With DFT-r2SCAN, we obtain for an O atom (bonded to 4 In; 3.44 Å from the defect) at an O vacancy (charge +2; the missing O was bonded to 4 In; nearest metals In at 2.0 Å, In at 2.3 Å, In at 2.3 Å, In at 2.4 Å and Ga at 3.8 Å) in amorphous multicomponent oxide with In, Ga and Zn cations in a mole ratio of 2:3:1 (remark: not checked against measurements; a learned potential made the glass; includes a lasting rearrangement of the glass; without the cell's charged background, about 0.2 eV higher per unit of positive charge; with the core hole its sign may differ) an O 1s BE shift (initial state only) vs. mean O BE of the defect-free film of 0.15 eV and an initial-state chemical shift of the O 1s XPS binding energy from the same atom's defect-free value of -0.11 eV. With DFT-r2SCAN, we obtain for an O atom (of a hydroxyl; neighbours In at 2.13 Å (which has 6 O), Ga at 2.20 Å (5 O), In at 2.25 Å (6 O); H at 0.974 Å; 0.97 Å from the defect) at interstitial H (charge +1; as a hydroxyl; nearest metals Ga at 2.2 Å, In at 2.6 Å, In at 2.6 Å, In at 2.7 Å and In at 2.7 Å) in amorphous In-Ga mixed oxide with a molar In-to-Ga ratio of 3:1 (remark: not checked against measurements; a learned potential made the glass; without the cell's charged background, about 0.2 eV higher per unit of positive charge; with the core hole its sign may differ) an O 1s BE shift (initial state only) vs. mean O BE of the defect-free film of 1.13 eV and an initial-state chemical shift of the O 1s XPS binding energy from the same atom's defect-free value of 1.38 eV. With DFT-r2SCAN, we obtain for an O atom (bonded to 3 In and 1 Zn; 3.84 Å from the defect) at an O vacancy holding one H (charge +1; as H on metal; the missing O was bonded to 2 In, 1 Ga and 1 Zn; nearest metals In at 2.0 Å, In at 2.1 Å, Ga at 2.7 Å, Zn at 2.9 Å and Zn at 3.0 Å) in amorphous multicomponent oxide with In, Ga and Zn cations in a mole ratio of 3:2:1 (remark: not checked against measurements; a learned potential made the glass; without the cell's charged background, about 0.2 eV higher per unit of positive charge; with the core hole its sign may differ) an O 1s BE shift (initial state only) vs. mean O BE of the defect-free film of -0.77 eV and an initial-state chemical shift of the O 1s XPS binding energy from the same atom's defect-free value of -0.21 eV. With DFT-r2SCAN, we obtain for an O atom (neighbours Ga at 1.85 Å (which has 4 O), Ga at 1.88 Å (4 O), Ga at 1.89 Å (5 O); 3.83 Å from the defect) at an O vacancy (charge +2; the missing O was bonded to 1 In and 2 Ga; nearest metals Ga at 2.1 Å, In at 2.1 Å, Ga at 2.6 Å, Ga at 3.0 Å and In at 3.5 Å) in amorphous multicomponent oxide with In, Ga and Zn cations in a mole ratio of 1:4:1 (remark: not checked against measurements; a learned potential made the glass; without the cell's charged background, about 0.2 eV higher per unit of positive charge; with the core hole its sign may differ) an O 1s BE shift (initial state only) vs. mean O BE of the defect-free film of 0.46 eV and an initial-state chemical shift of the O 1s XPS binding energy from the same atom's defect-free value of 1.21 eV. With DFT-r2SCAN, we obtain for an O atom (bonded to 1 Ga and 2 Zn; 2.65 Å from the defect) at interstitial H (charge +1; as a hydroxyl; nearest metals Ga at 2.4 Å, Ga at 2.4 Å, Zn at 2.5 Å, Zn at 2.6 Å and Zn at 2.9 Å) in amorphous Ga-Zn mixed oxide with a molar Ga-to-Zn ratio of 1:1 (remark: not checked against measurements; a learned potential made the glass; without the cell's charged background, about 0.2 eV higher per unit of positive charge; with the core hole its sign may differ) an O 1s BE shift (initial state only) vs. mean O BE of the defect-free film of -0.01 eV and an initial-state chemical shift of the O 1s XPS binding energy from the same atom's defect-free value of 0.07 eV. With DFT-r2SCAN, we obtain for an O atom (bonded to 3 In and 1 Zn; 2.64 Å from the defect) at an O vacancy holding one H (charge +1; as H on metal; the missing O was bonded to 4 In; nearest metals In at 1.9 Å, In at 2.1 Å, In at 2.4 Å, In at 2.6 Å and In at 3.3 Å) in amorphous In-Zn oxide (In:Zn = 2:1) (remark: not checked against measurements; a learned potential made the glass; without the cell's charged background, about 0.2 eV higher per unit of positive charge; with the core hole its sign may differ) an O 1s BE shift (initial state only) vs. mean O BE of the defect-free film of -0.52 eV and an initial-state chemical shift of the O 1s XPS binding energy from the same atom's defect-free value of 0.09 eV. Calculations on an O atom (neighbours Ga at 1.79 Å (which has 4 O), Ga at 1.95 Å (4 O), Zn at 1.99 Å (4 O); 2.53 Å from the defect) at an O vacancy holding one H (charge -1; as H on metal; the missing O was bonded to 3 Ga; nearest metals Ga at 1.5 Å, Ga at 2.0 Å, Zn at 2.7 Å, Ga at 2.8 Å and Zn at 3.4 Å) in amorphous Ga-Zn oxide (Ga:Zn = 2:1) with DFT-r2SCAN (remark: not checked against measurements; a learned potential made the glass; metals trap two of the electrons; without the cell's charged background, about 0.2 eV higher per unit of positive charge; with the core hole its sign may differ) yield an O 1s BE shift (initial state only) vs. mean O BE of the defect-free film of -0.70 eV and an initial-state chemical shift of the O 1s XPS binding energy from the same atom's defect-free value of -0.40 eV. Calculations on an O atom (bonded to 1 In and 2 Ga; 3.60 Å from the defect) at interstitial H (charge -1; as H on metal; nearest metals In at 1.7 Å, Ga at 2.3 Å, Ga at 2.7 Å, Ga at 2.9 Å and Ga at 3.0 Å) in amorphous In-Ga mixed oxide with a molar In-to-Ga ratio of 1:5 with DFT-r2SCAN (remark: not checked against measurements; a learned potential made the glass; usually not the lowest form at this charge; includes a lasting rearrangement of the glass; without the cell's charged background, about 0.2 eV higher per unit of positive charge; with the core hole its sign may differ) yield an O 1s BE shift (initial state only) vs. mean O BE of the defect-free film of 0.09 eV and an initial-state chemical shift of the O 1s XPS binding energy from the same atom's defect-free value of 0.11 eV. With DFT-r2SCAN, we obtain for an O atom (bonded to 4 In; 3.01 Å from the defect) at an O vacancy (charge 0; the missing O was bonded to 4 In; nearest metals In at 1.7 Å, In at 2.2 Å, In at 2.3 Å, In at 2.6 Å and In at 3.8 Å) in a-In$_2$O$_3$ (remark: not checked against measurements; a learned potential made the glass; it may ionize in a larger cell; includes a lasting rearrangement of the glass; with the core hole its sign may differ) an O 1s BE shift (initial state only) vs. mean O BE of the defect-free film of 0.38 eV and an initial-state chemical shift of the O 1s XPS binding energy from the same atom's defect-free value of 0.27 eV. With DFT-r2SCAN, we obtain for an O atom (bonded to 3 Ga; 2.36 Å from the defect) at an O vacancy holding one H (charge -1; as H on metal; the missing O was bonded to 3 Ga; nearest metals Ga at 1.4 Å, Ga at 1.7 Å, Ga at 2.1 Å, Ga at 3.1 Å and Ga at 3.5 Å) in a-Ga$_2$O$_3$ (remark: not checked against measurements; a learned potential made the glass; metals trap two of the electrons; without the cell's charged background, about 0.2 eV higher per unit of positive charge; with the core hole its sign may differ) an O 1s BE shift (initial state only) vs. mean O BE of the defect-free film of -0.07 eV and an initial-state chemical shift of the O 1s XPS binding energy from the same atom's defect-free value of -0.42 eV. With DFT-r2SCAN, we obtain for an O atom (bonded to 4 In; 2.53 Å from the defect) at an O vacancy with one H 3.4 Å away (charge -1; as H on metal; the missing O was bonded to 2 In, 1 Ga and 1 Zn; the metals nearest to the vacant site are In at 1.9 Å, In at 1.9 Å, In at 2.5 Å, Zn at 2.5 Å and Ga at 3.3 Å) in amorphous In-Ga-Zn oxide (In:Ga:Zn = 3:1:1) (remark: not checked against measurements; a learned potential made the glass; metals trap two of the electrons, and in HSE06 such forms are almost never as stable as charge +1; without the cell's charged background, about 0.2 eV higher per unit of positive charge; with the core hole its sign may differ) an O 1s BE shift (initial state only) vs. mean O BE of the defect-free film of 0.09 eV and an initial-state chemical shift of the O 1s XPS binding energy from the same atom's defect-free value of 0.20 eV. With DFT-r2SCAN, we obtain for an O atom (bonded to 4 Zn; 3.76 Å from the defect) at interstitial H (charge +1; as a hydroxyl; nearest metals Zn at 2.3 Å, Zn at 2.4 Å, In at 2.5 Å, In at 2.7 Å and Zn at 2.9 Å) in amorphous In-Zn mixed oxide with a molar In-to-Zn ratio of 1:5 (remark: not checked against measurements; a learned potential made the glass; without the cell's charged background, about 0.2 eV higher per unit of positive charge; with the core hole its sign may differ) an O 1s BE shift (initial state only) vs. mean O BE of the defect-free film of 0.20 eV and an initial-state chemical shift of the O 1s XPS binding energy from the same atom's defect-free value of 0.03 eV. With DFT-r2SCAN, we obtain for an O atom (bonded to 2 Ga and 1 Zn; 2.88 Å from the defect) at an O vacancy (charge 0; the missing O was bonded to 3 Ga and 1 Zn; nearest metals Ga at 1.6 Å, Ga at 1.7 Å, Ga at 2.1 Å, Zn at 2.4 Å and Ga at 3.1 Å) in amorphous Ga-Zn oxide (Ga:Zn = 1:2) (remark: not checked against measurements; a learned potential made the glass; with the core hole its sign may differ) an O 1s BE shift (initial state only) vs. mean O BE of the defect-free film of -0.06 eV and an initial-state chemical shift of the O 1s XPS binding energy from the same atom's defect-free value of -0.22 eV. Calculations on an O atom (bonded to 1 In, 2 Ga and 1 Zn; 3.13 Å from the defect) at an O vacancy holding one H (charge -1; as H on metal; the missing O was bonded to 2 Ga and 1 Zn; nearest metals Ga at 1.5 Å, Ga at 1.5 Å, Zn at 2.0 Å, Zn at 3.8 Å and In at 3.8 Å) in a-InGaZnO$_4$ with DFT-r2SCAN (remark: not checked against measurements; a learned potential made the glass; metals trap two of the electrons, and in HSE06 such forms are almost never as stable as charge +1; without the cell's charged background, about 0.2 eV higher per unit of positive charge; with the core hole its sign may differ) yield an O 1s BE shift (initial state only) vs. mean O BE of the defect-free film of 0.16 eV and an initial-state chemical shift of the O 1s XPS binding energy from the same atom's defect-free value of -0.36 eV. With DFT-r2SCAN, we obtain for an O atom (neighbours Ga at 1.95 Å (which has 5 O), Zn at 1.96 Å (4 O), Zn at 2.00 Å (4 O), In at 2.10 Å (4 O)) in amorphous multicomponent oxide with In, Ga and Zn cations in a mole ratio of 2:1:2 (quenched, defect-free, sample ID 7) (remark: not checked against measurements; a learned potential made the glass) an O 1s BE shift (initial state only) vs. mean O BE of the defect-free film of 0.48 eV. Calculations on an O atom (bonded to 1 In and 3 Zn; 3.89 Å from the defect) at interstitial H (charge +1; as a hydroxyl; nearest metals Ga at 2.3 Å, In at 2.6 Å, Ga at 2.8 Å, Ga at 2.8 Å and Ga at 2.9 Å) in amorphous In-Ga-Zn oxide (In:Ga:Zn = 1:2:1) with DFT-r2SCAN (remark: not checked against measurements; a learned potential made the glass; without the cell's charged background, about 0.2 eV higher per unit of positive charge; with the core hole its sign may differ) yield an O 1s BE shift (initial state only) vs. mean O BE of the defect-free film of 0.07 eV and an initial-state chemical shift of the O 1s XPS binding energy from the same atom's defect-free value of 0.44 eV. Calculations on an O atom (bonded to 2 In and 1 Ga; 3.07 Å from the defect) at an O vacancy holding one H (charge +1; as H on metal; the missing O was bonded to 2 In and 1 Ga; nearest metals Ga at 1.9 Å, In at 2.7 Å, Ga at 3.0 Å, Ga at 3.2 Å and In at 3.2 Å) in amorphous In-Ga oxide (In:Ga = 1:2) with DFT-r2SCAN (remark: not checked against measurements; a learned potential made the glass; without the cell's charged background, about 0.2 eV higher per unit of positive charge; with the core hole its sign may differ) yield an O 1s BE shift (initial state only) vs. mean O BE of the defect-free film of 0.13 eV and an initial-state chemical shift of the O 1s XPS binding energy from the same atom's defect-free value of 0.17 eV. Calculations on an O atom (bonded to 3 Ga; 3.61 Å from the defect) at interstitial H (charge +1; as a hydroxyl; nearest metals Ga at 2.4 Å, Ga at 2.5 Å, Ga at 2.9 Å, Ga at 3.1 Å and Zn at 3.3 Å) in amorphous Ga-Zn oxide (Ga:Zn = 5:1) with DFT-r2SCAN (remark: not checked against measurements; a learned potential made the glass; without the cell's charged background, about 0.2 eV higher per unit of positive charge; with the core hole its sign may differ) yield an O 1s BE shift (initial state only) vs. mean O BE of the defect-free film of 0.12 eV and an initial-state chemical shift of the O 1s XPS binding energy from the same atom's defect-free value of -0.03 eV. With DFT-r2SCAN, we obtain for an O atom (bonded to 1 Ga and 3 Zn; 2.74 Å from the defect) at an O vacancy (charge 0; the missing O was bonded to 1 Ga and 3 Zn; nearest metals Ga at 1.4 Å, Zn at 1.7 Å, Zn at 1.8 Å, Zn at 2.5 Å and Zn at 3.5 Å) in amorphous multicomponent oxide with In, Ga and Zn cations in a mole ratio of 1:3:6 (remark: not checked against measurements; a learned potential made the glass; with the core hole its sign may differ) an O 1s BE shift (initial state only) vs. mean O BE of the defect-free film of 0.21 eV and an initial-state chemical shift of the O 1s XPS binding energy from the same atom's defect-free value of -0.09 eV. With DFT-r2SCAN, we obtain for an O atom (bonded to 2 In and 2 Zn; 2.68 Å from the defect) at an O vacancy holding two H (charge +2; as one H on metal and a hydroxyl; the missing O was bonded to 3 In; nearest metals In at 2.0 Å, In at 2.1 Å, In at 2.3 Å, Zn at 3.4 Å and In at 3.6 Å) in amorphous In-Zn mixed oxide with a molar In-to-Zn ratio of 5:1 (remark: not checked against measurements; a learned potential made the glass; without the cell's charged background, about 0.2 eV higher per unit of positive charge; with the core hole its sign may differ) an O 1s BE shift (initial state only) vs. mean O BE of the defect-free film of -0.02 eV and an initial-state chemical shift of the O 1s XPS binding energy from the same atom's defect-free value of 0.11 eV. Calculations on an O atom (bonded to 1 In, 1 Ga and 1 Zn; 2.87 Å from the defect) at interstitial H (charge +1; as a hydroxyl; nearest metals Zn at 2.5 Å, In at 2.6 Å, Zn at 2.7 Å, Ga at 2.9 Å and Zn at 2.9 Å) in amorphous multicomponent oxide with In, Ga and Zn cations in a mole ratio of 2:1:1 with DFT-r2SCAN (remark: not checked against measurements; a learned potential made the glass; includes a lasting rearrangement of the glass; without the cell's charged background, about 0.2 eV higher per unit of positive charge; with the core hole its sign may differ) yield an O 1s BE shift (initial state only) vs. mean O BE of the defect-free film of -0.35 eV and an initial-state chemical shift of the O 1s XPS binding energy from the same atom's defect-free value of 0.34 eV. With DFT-r2SCAN, we obtain for an O atom (bonded to 2 In and 2 Zn; 2.69 Å from the defect) at interstitial H (charge -1; as H on metal; nearest metals Zn at 1.6 Å, In at 2.0 Å, Zn at 2.4 Å, Zn at 2.7 Å and Zn at 3.1 Å) in amorphous In-Zn oxide (In:Zn = 1:1) (remark: not checked against measurements; a learned potential made the glass; usually not the lowest form at this charge; includes a lasting rearrangement of the glass; without the cell's charged background, about 0.2 eV higher per unit of positive charge; with the core hole its sign may differ) an O 1s BE shift (initial state only) vs. mean O BE of the defect-free film of -0.20 eV and an initial-state chemical shift of the O 1s XPS binding energy from the same atom's defect-free value of 0.06 eV. Calculations on an O atom (bonded to 3 In and 1 Ga; 3.29 Å from the defect) at an O vacancy holding one H (charge +1; as H on metal; the missing O was bonded to 2 In, 1 Ga and 1 Zn; nearest metals Ga at 1.9 Å, In at 2.3 Å, Zn at 2.5 Å, In at 2.7 Å and In at 3.9 Å) in amorphous In-Ga-Zn oxide (In:Ga:Zn = 4:1:1) with DFT-r2SCAN (remark: not checked against measurements; a learned potential made the glass; without the cell's charged background, about 0.2 eV higher per unit of positive charge; with the core hole its sign may differ) yield an O 1s BE shift (initial state only) vs. mean O BE of the defect-free film of 0.64 eV and an initial-state chemical shift of the O 1s XPS binding energy from the same atom's defect-free value of 0.09 eV. With DFT-r2SCAN, we obtain for an O atom (bonded to 3 In and 1 Ga; to 2 In and 1 Ga without the defect; 3.03 Å from the defect) at an O vacancy (charge +2; the missing O was bonded to 2 In and 1 Ga; nearest metals Ga at 1.3 Å, In at 2.4 Å, In at 2.5 Å, Zn at 2.9 Å and In at 3.3 Å) in amorphous multicomponent oxide with In, Ga and Zn cations in a mole ratio of 10:1:1 (remark: not checked against measurements; a learned potential made the glass; includes a lasting rearrangement of the glass; without the cell's charged background, about 0.2 eV higher per unit of positive charge; with the core hole its sign may differ) an O 1s BE shift (initial state only) vs. mean O BE of the defect-free film of -0.28 eV and an initial-state chemical shift of the O 1s XPS binding energy from the same atom's defect-free value of -0.06 eV.